{"compound": "Hf₂Ni₄ZnIn(101̄0) surface", "space_group": "P3̄m1", "system": "7.2 Å thick", "method": "PBEsol", "density of states within about 0.2 eV of the Fermi level [states/eV per atom]": 0.594}
{"compound": "YSc₅AlN₇", "space_group": "Cm", "system": "C_N center (site 2 of 7), site fraction 1/14", "method": "PBEsol", "remark": "doubtful: it relaxed to a cell whose proportions differ from the given one's by over 8%", "substitution energy [eV]": 3.90}
{"compound": "Ag₂GeS₂Se(110) surface", "space_group": "Cmc2₁", "system": "6.0 Å thick", "method": "LDA", "ionization potential [eV]": 5.80}
{"compound": "TiV₃(101) surface", "space_group": "P4/nmm", "system": "8.7 Å thick", "method": "HSE03", "remark": "doubtful: it includes the strain energy of another functional's geometry", "surface energy [J/m²]": 2.44}
{"compound": "Fe₄Co", "space_group": "Fmmm", "method": "r2SCAN", "net moment [μB per atom]": 2.50}
{"compound": "Ga5AlAs5Sb", "space_group": "Pm", "system": "neutral Ga interstitial, 24-atom cell, from the pure elements", "method": "PBEsol", "remark": "doubtful", "defect formation energy [eV]": 2.05}
{"compound": "TaMoS₂Se₂", "space_group": "P3m1", "system": "P_Se center (site 1 of 4), site fraction 1/12", "method": "r2SCAN+D3(BJ)", "lattice constant a [Å]": 3.314, "lattice constant c [Å]": 25.06, "mean distance from the doped site to its 3 nearest neighbours [Å]": 2.414, "change in volume per atom [%]": -0.487}
{"compound": "Ga₂AlAs₃", "space_group": "R3", "system": "Cd_Al center (site 2 of 2), site fraction 1/4", "method": "PBEsol", "remark": "doubtful", "calculated widest gap near the Fermi level [eV]": 0.332}